BAsO3Se in P21 / r2SCAN+rVV10 / formation energy -1.52 eV/atom
Y2O2(CN2) (yttrium dioxymonocyanamide) in P-3m1 / r2SCAN / magnetization M 0.00 μB/atom
Cu2ScAlO4 in P312 / r2SCAN / atomic volume 11.3 Å3/atom
AgWOF5 in C2/c / r2SCAN / volumetric mass density 5.56 g/cc / energy relative to competing phases 12 meV per atom / cohesive energy 4.62 eV/atom
Zn2GaMoO5 in P3m1 / r2SCAN+U / B0 179 GPa
RhMo2Te4 in P1 / HSE06+D3 / calculated band-gap energy 0.28 eV
YGaTiO5 in Pbam / r2SCAN / volumetric mass density 5.26 g/cc
AgBi2TaS6 in P21 / r2SCAN+rVV10 / atomic volume 23.4 Å3/atom
SrCu2RhN3 in Cmc21 / r2SCAN / magnetization M 0.00 μB/atom
RhVO4 in P2/c / r2SCAN / volumetric mass density 6.11 g/cc / energy relative to competing phases 38 meV per atom / cohesive energy 5.40 eV/atom
SnRu2Se4 in P21/c / r2SCAN+rVV10 / formation energy -0.44 eV/atom
Hf2TiN in Immm / r2SCAN / B0 166 GPa